Calculated properties

compound & symmetry & case & theory & remark & result \\
\hline
amorphous InGaZnO$_4$ with a low mass density of 5.53 g cm⁻³ & - & In atom (with a share of the trapped electrons; neighbours O at 2.07, 2.28, 2.29 and 2.37 Å; nearest metal Zn at 2.73 Å; 2.83 Å from the defect) at interstitial H (charge -1; as a hydroxyl; nearest metals Zn at 2.4 Å, Ga at 2.4 Å, Ga at 2.5 Å, Ga at 2.6 Å and In at 2.7 Å) & r²SCAN ΔSCF & not checked against measurements; a learned potential made the glass; metals trap two of the electrons, and in HSE06 such forms are almost never as stable as charge +1; includes a lasting rearrangement of the glass; without the cell's charged background, about 0.2 eV higher per unit of positive charge & core-electron binding energy shift ΔCEBE of In 3d from the In mean in the defect-free film -0.46 eV \\
gaseous PhCHO⁻ & - & doublet, anion of: benzaldehyde & ωB97X-D3(BJ) & - & E$_{ZPE}$ 2.921 eV \\
alpha-Al2O3 & R-3c & interstitial Fe, in the growth that favours it most, with chemical potentials relative to the elements of 0 eV for Fe & r²SCAN with HSE06 band edges & a lower state may be missing; not checked against measurements & defect formation energy at mid-gap 5.48 eV \\
surface reaction CH$_3$C(CH)C(CH$_2$)(CH$_3$)O* + O* ⟶ CH$_3$C(C)C(CH$_2$)(CH$_3$)O* + OH* on the Ru(0001) slab & - & - & rev-vdW-DF2 & not checked against measurements & reaction energy with each species adsorbed separately 0.18 eV \\
gas-phase reaction AlH2(CH3) → AlH(CH2) + H2 & - & - & ωB97M(2)//PBE0-D3(BJ) & the same calculation in ωB97M-V missed its lab check on main-group barriers & ΔH‡(298 K), single step 297.7 kJ mol⁻¹ \\
Al$_2$O$_3$/In-terminated InAs(001) & - & O atom (bonded to 1 Al at 1.76 Å and 2 In at 2.10 to 2.23 Å; 0.1 Å into the amorphous Al2O3 from the interface) in a stack & HSE06 ΔSCF & atoms' shifts narrowly missed their lab check; one small model of the interface & O 1s chemical shift from the average binding energy in the bulk-like region of the amorphous Al$_2$O$_3$ -0.89 eV \\
O-site vacancy at the (010)-plane 180° domain wall in Pca2₁ orthorhombic ZrO$_2$ & - & Pbca-like wall, tetragonal distortion reversed, polar layers in registry, charge state 0, defect at (0.25, 0.75, 0.25) in the nonpolar parent cell, 3-fold coordinated O site, one defect per 54 Å² of wall area & HSE06 on r²SCAN+rVV10 geometries & not checked against measurements & trapping energy of the defect at the domain wall, positive if attractive 0.012 eV; magnitude of the energy change of the defect from one domain to the other 0.001 eV \\
pair of neutral Na and Br atoms in vacuum & - & lowest electronic state found, unrestricted calculation & scalar-relativistic ωB97M-V & unlike r2SCAN's & net number of unpaired electrons at 0.3 Å 0.00 \\